DFT results

| crystal | space group | system | theory | remark | result |
|---|---|---|---|---|---|
| FeCo2Ga3 | P4/mmm | - | HSE06 hybrid DFT | doubtful: the cell isn't fully relaxed | mean density of states in a window of roughly ±0.2 eV centred on E_F 0.311 states/eV per atom; spin polarization P close to the Fermi level -34.63 %; largest on-site spin moment 3.119 Bohr magnetons |
| Hf3PdSb2Zr3 | #189 | +3% biaxial strain in the (0001) plane | OFR2 | - | mean density of states in a window of roughly ±0.2 eV centred on E_F 0.527 states/eV per atom; elastic strain energy 26.29 meV/atom; average in-plane stress (σ_xx + σ_yy)/2 (tensile > 0) 6.546 GPa |
| Ba2FeO6Pb | #225 | at 12 GPa | HSE06 hybrid DFT | not the ground state | mean density of states in a window of roughly ±0.2 eV centred on E_F 0.086 states/eV per atom; spin polarization P close to the Fermi level 100 %; largest on-site spin moment 3.575 Bohr magnetons |
| Mo2Nb3Ru2 | #166 | - | BEEF-vdW | - | mean density of states in a window of roughly ±0.2 eV centred on E_F 0.966 states/eV per atom |
| AgBCuGaO4 | #82 | - | DFT (PBEsol) | - | mean density of states in a window of roughly ±0.2 eV centred on E_F 0.515 states/eV per atom |
| FePdS2 | #187 | - | r2SCAN meta-GGA | - | mean density of states in a window of roughly ±0.2 eV centred on E_F 0.550 states/eV per atom; Fermi velocity averaged over the Fermi surface 3.860 10⁵ m/s; spin polarization P close to the Fermi level 29.29 %; largest on-site spin moment 2.590 Bohr magnetons |
| AgF5Hg | #71 | - | optB86b-vdW | - | mean density of states in a window of roughly ±0.2 eV centred on E_F 0.389 states/eV per atom |
| Ge4ScTiZr4 | #83 | - | DFT (PBEsol) | - | mean density of states in a window of roughly ±0.2 eV centred on E_F 0.965 states/eV per atom; shear modulus (VRH average) 81.86 GPa; E_Hill 202.8 GPa; single-crystal elastic constant C11 230.5 GPa; single-crystal elastic constant C12 73.91 GPa; single-crystal elastic constant C13 88.49 GPa |
| B3N4Sb | #8 | - | DFT (PBEsol) | - | mean density of states in a window of roughly ±0.2 eV centred on E_F 0.158 states/eV per atom |
| NbRu2Zn | #225 | - | HSE06 hybrid DFT | - | mean density of states in a window of roughly ±0.2 eV centred on E_F 0.579 states/eV per atom; Fermi velocity averaged over the Fermi surface 5.179 10⁵ m/s |
| Ga2ReTi2 | #127 | - | optB86b-vdW | - | mean density of states in a window of roughly ±0.2 eV centred on E_F 0.405 states/eV per atom |
| Nb2Ni2Zn3 | #12 | +2% uniaxial strain along [010], other dimensions held | r2SCAN meta-GGA | - | mean density of states in a window of roughly ±0.2 eV centred on E_F 0.624 states/eV per atom; elastic strain energy 3.625 meV/atom; σ (uniaxial, tension positive) 4.532 GPa |